Crystal & Symmetry & Theory & Remark & ΔHf [eV per atom] \\
\hline
CsLaTe2O8 & P-3m1 & BEEF-vdW & - & -1.7 \\
D1a WNi4 & - & LDA & - & -0.1 \\
ScNiC2 & Amm2 & HSE06 & doubtful: it includes the strain energy of another functional's geometry & -0.4 \\
K3TaSeTe3 & R3m & AM05 & doubtful: it includes the strain energy of another functional's geometry & -0.8 \\
YRuZn2 & I4/mmm & revTPSS & doubtful: it includes the strain energy of another functional's geometry & -0.3 \\
VNb2CN2 & Amm2 & LAK & doubtful: it includes the strain energy of another functional's geometry & -0.9 \\
MoPAs & C2/m & optB86b-vdW & doubtful: it includes the strain energy of another functional's geometry & -0.4 \\
CsRbMg2Sb2 & P4mm & LDA & - & -0.7 \\
Sr2BaPbS4 & P2/m & rev-vdW-DF2 & doubtful: it includes the strain energy of another functional's geometry & -1.9 \\
Cd2Ge2PAs3 & C2 & r2SCAN & - & -0.2 \\
In3VNi2Se6 & P-62m & MACE-MPA-0 (machine-learned potential) & - & -0.3 \\
Cu2Al3 & I4/mmm & HSE06 & - & -0.1 \\